DFT results

r2SCAN+rVV10 predicts that Ho-doped, O-deficient tetragonal ZrO2 (P42/nmc) with Ho on 12.5% of cation sites and compensating vacancies on 3.12% of O sites (unstressed, disorder represented by a single Zr28Ho4O62 quasirandom cell) (remark: this method missed its lab check; a more distorted form of the stress-free polar phase is lower) has a ΔE relative to the polar Pca2_1 phase of -52.8 meV per formula unit.

DFT-LDA predicts that tetragonal P42/nmc HfO2 with Al and Mo substituting 6.25% and 3.12% of the cations, respectively (unstressed, disorder represented by a single Hf29Al2MoO64 quasirandom cell) (remark: the same calculation in r2SCAN+rVV10 missed its lab check; the tetragonal cell is distorted, and is tetragonal only on average) has a ΔE relative to the polar Pca2_1 phase of 20.1 meV per formula unit.

r2SCAN+rVV10 predicts that monoclinic (P21/c) Hf0.5Zr0.5O2 where La occupies 3.12% of the cation sites and H occupies 1.56% of the anion sites (unstressed, disorder represented by a single Zr16Hf15LaO63H quasirandom cell) (remark: not checked against measurements) has a ΔE relative to the polar Pca2_1 phase of -24.9 meV per formula unit.

r²SCAN gives tetragonal P42/nmc ZrO2 with Ge and Sn substituting 3.12% and 3.12% of the cations, respectively (unstressed, disorder represented by a single Zr30GeSnO64 quasirandom cell) (remark: the same calculation in r2SCAN+rVV10 missed its lab check) a ΔE relative to the polar Pca2_1 phase of 1.6 meV per formula unit.

DFT-LDA predicts that K-substituted Pbca Hf0.5Zr0.5O2 (antipolar orthorhombic), K/(all cations) = 6.25%, compensating O vacancy site fraction = 4.69% (unstressed, disorder represented by a single Hf15Zr15K2O61 quasirandom cell) (remark: not checked against measurements; a more distorted form of the stress-free polar phase is lower) has a ΔE relative to the polar Pca2_1 phase of -26.6 meV per formula unit.

HSE06 on r2SCAN+rVV10 geometries gives Y/P co-substituted HfO2 (monoclinic, P21/c) with cation fractions of 6.25% and 6.25%, respectively (unstressed, disorder represented by a single Hf28Y2P2O64 quasirandom cell) (remark: not checked against measurements) a ΔE relative to the polar Pca2_1 phase of -69.8 meV per formula unit.

r²SCAN predicts that antipolar orthorhombic (Pbca) HfO2 with N on 1.56% of the anion sites and H on 1.56% of the anion sites (stress-free, Hf32O62NH cell) (remark: not checked against measurements) has a ΔE relative to the polar Pca2_1 phase of -14.9 meV per formula unit.

r²SCAN predicts that Tm-doped, O-deficient tetragonal ZrO2 (P42/nmc) with Tm on 12.5% of cation sites and compensating vacancies on 3.12% of O sites (unstressed, disorder represented by a single Zr28Tm4O62 quasirandom cell) (remark: the same calculation in r2SCAN+rVV10 missed its lab check) has a ΔE relative to the polar Pca2_1 phase of -32.0 meV per formula unit.

r2SCAN+rVV10 gives tetragonal P42/nmc ZrO2 with Sr and Nb substituting 3.12% and 6.25% of the cations, respectively (unstressed, disorder represented by a single Zr29Nb2SrO64 quasirandom cell) (remark: this method missed its lab check) a ΔE relative to the polar Pca2_1 phase of 13.6 meV per formula unit.

GGA-PBEsol gives non-polar orthorhombic (Pbcn) ZrO2 with Y on 6.25% of the cation sites and Cl on 3.12% of the anion sites (stress-free, one quasi-random Zr30Y2O62Cl2 cell) (remark: not checked against measurements) a ΔE relative to the polar Pca2_1 phase of 79.3 meV per formula unit.